## a free-standing (101) film of 6 cation layers cut from tetragonal (P42/nmc) ZrO2, indexed on a 3.6 × 3.6 × 5.2 Å cell, with 2 H2O taken up on each face, doped with 1 Ti for Zr per 45 Å² cell, dopants in the second cation layer
r2SCAN+rVV10 results
remark: this method missed its lab check
Ti segregation energy relative to the film centre (negative if favourable): -0.128 eV per Ti

## Si₃N₄ (space group P6₃/m), cleavage fracture on (112̄1) planes, β-Si₃N₄-type, cleavage through a 0.52 Å gap between atomic layers, both surfaces Si-terminated
r2SCAN results
energy per unit area to pull the two half-crystals rigidly apart by 0.15 Å: 0.314 J/m2
energy per unit area to pull the two half-crystals rigidly apart by 0.3 Å: 1.054 J/m2
energy per unit area to pull the two half-crystals rigidly apart by 0.45 Å: 2.000 J/m2
energy per unit area to pull the two half-crystals rigidly apart by 0.56 Å: 2.745 J/m2
energy per unit area to pull the two half-crystals rigidly apart by 0.6 Å: 3.017 J/m2
energy per unit area to pull the two half-crystals rigidly apart by 0.8 Å: 4.343 J/m2

## Pd₂Si (space group P6̄2m), tungsten incorporated on the palladium sublattice, lowest-energy inequivalent site, rich limits bounded by the elemental phases or spontaneous vacancy formation, competing compounds not considered
r2SCAN results
remark: not checked against measurements
solution energy of W under Pd-rich conditions, relative to bulk W: 2.41 eV
solution energy of W under Si-rich conditions, relative to bulk W: 1.37 eV

## AlMe2(OiPr) adsorbed on bare Cu2O(111), coverage 0.81 per nm², reacted: split into AlC4H10O (on Cu and O) and CH3 (on O), 1 Al-C bond opened
RPBE-D3//r2SCAN+rVV10 results
remark: not checked against measurements; counts from the monomer, though the vapour can be largely dimers; other products may be lower
reactive adsorption energy E_ads vs. gas-phase adsorbate (more negative = stronger binding): -3.87 eV

## monoclinic ZrO₂ (space group P2₁/c), rhodium incorporated on the zirconium sublattice, charge 0, spin 1/2, about C1 symmetry, nucleus: Zr with 7 O at 2.07 to 2.27 Å, 3.61 Å from the atom with the most spin
HSE06 results
remark: hardly checked against measurements for such a metal; the isotropic part is numerically unsure by about 3 MHz; the isotropic part lacks core polarization
isotropic component of the ⁹¹Zr hyperfine tensor: -3.78 MHz

## Zn_Al near the a-Al₂O₃/a-InGaZn₄O₇ interface, 0.9 Å deep in the a-Al₂O₃ layer measured from interface 2, bonded to 5 O
HSE06 results
remark: one site in one model; this method missed its lab check
isotropic HFCC (17O) of the atom with the largest spin population, charge state 0: -53.0 MHz

## isolated Ni adatom at the A step of stepped Os(0001) (square microfacet)
transition-state theory on r2SCAN+rVV10 results
remark: this method missed its lab check on barriers
ledge-diffusion hop rate per path along the step bottom at 25 °C: 0.00023 s⁻¹
ledge-diffusion hop rate per path along the step bottom at 100 °C: 0.50 s⁻¹
ledge-diffusion hop rate per path along the step bottom at 250 °C: 3200 s⁻¹
ledge-diffusion hop rate per path along the step bottom at 400 °C: 420000 s⁻¹

## chlorinated α-Al2O3(0001), with 5.1 terminal Cl and 5.1 bridging OH per nm², reaction O-H* + ZrCl4 → O-ZrCl3* + HCl (first ligand exchange), 1.37 nm² cell
r2SCAN+rVV10 results
vacuum-referenced highest occupied level of the unreacted slab: -8.76 eV
lowest unoccupied energy level of the starting slab with respect to vacuum: -2.81 eV
ε_HOMO of the product slab relative to the vacuum level after removal of any volatile product: -7.89 eV
position of the reacted slab's lowest empty electronic state relative to E_vac after release of any product gas: -4.46 eV

## 3C-SiC (space group F4̄3m), rhodium incorporated on the silicon sublattice, 3C polytype, charge 0, spin 1/2, about C3v symmetry, nucleus: Si with 4 C at 1.86 to 1.89 Å, 3.1 Å from the atom with the most spin, mean of 3 alike
DD-PBE0 on HSE06 geometries results
spin density integrated over the atom's Voronoi cell: 0.011 electrons

## amorphous In-Ga-Zn oxide (In:Ga:Zn = 1:4:1), Ga atom (bonded to 5 O; 3.58 Å from the defect) at an O vacancy with one H 2.6 Å away (charge -1; as H on metal; the missing O was bonded to 1 In and 2 Ga; the metals nearest to the vacant site are Ga at 1.4 Å, In at 1.9 Å, Ga at 2.1 Å, Zn at 3.1 Å and Ga at 3.4 Å)
HSE06 on r2SCAN geometries results
remark: such values missed their lab check; a learned potential made the glass; metals trap two of the electrons, and in HSE06 such forms are almost never as stable as charge +1
quadrupole interaction constant C_Q of the ⁷¹Ga nucleus: -28.4 MHz

## the aqueous cleavage of the In-As bond of In(OH)2(H2O)-AsH2 (a cluster model of InAs) by HF, 2 further explicit waters, etchant at 1 mol/L, a path on which the metal first binds the new group
ωB97M-V/SMD//B3LYP-D4 results
remark: this method missed its lab check; includes the metal's uptake of water; the metal may hold too few waters
ΔG of the product complex vs. separated reactants (25 °C): 14.0 kJ mol⁻¹

## rupture of the Ti–O linkage of Ti(OH)₃–OSi(OH)₃ (a molecular model of titanium silicate) on reaction with HCl in water, explicit solvation by 3 extra waters, 1 molar etchant in preassociated form, bond from metal to entering group formed first
ωB97M-V/SMD//B3LYP-D4 results
remark: this method missed its lab check; the vibrations don't confirm a saddle; includes the metal's uptake of water; the metal may hold too few waters; forms with a further bridge, which can be much lower, were left out
free energy at 25 °C of the third activated complex (cleavage of the Ti-O bond) with the separated reactants taken as zero: -2.5 kJ mol⁻¹